First-principles data

interface of AlAs1−xPx (x = 0.5) with GaP, (001) orientation, at the in-plane lattice constant of AlP; HSE06 + SOC; ΔEc (GaP relative to AlAs0.5P0.5): 0.490 eV; ΔEv (AlAs0.5P0.5 relative to GaP): -0.241 eV; calculated bandgap of AlAs0.5P0.5: 1.900 eV; calculated bandgap of GaP: 2.149 eV
anti-PbCl2-type Cs2S(100) covered by tetragonal ZrSiSe(001); r2SCAN+rVV10 (remark: this method failed a lab check: work of separation); ideal work of separation (W_sep): 0.38 J/m²